Simulation summary

Calculations on the reaction O-H* + HfCpCl3 → O-HfCl3* + CpH (HfCpCl3 = trichloro(cyclopentadienyl)hafnium) at a full inhibitor layer of (dimethylamino)trimethylsilane (bound by SiMe3(NMe2) + H* → SiC3H9* + C2H7N; 2.5 per nm²) on amorphous HfO2 with 6.7 OH/nm² (1.19 nm² cell, gas at 10 Pa) with transition-state theory on ωB97M-V//r2SCAN+rVV10 (remark: not checked against measurements; one patch of a glass that a learned potential made; with estimated vibrations) yield a log10 of the net rate per site in s⁻¹ at 150 °C, ignoring competing reactions of -12.2, a log10 of the net rate per site in s⁻¹ at 250 °C, ignoring competing reactions of -10.5 and a log10 of the net rate per site in s⁻¹ at 350 °C, ignoring competing reactions of -9.3.